{"compound": "Sn4Ge3Pb2Si", "space_group": "R3m", "method": "DFT-r2SCAN", "remark": "doubtful: the cell and its end members may not have kept one structure", "mixing energy relative to Sn4Ge3Si3 and Sn4Ge3Pb3 in the R3m structure [meV/atom]": 57.19}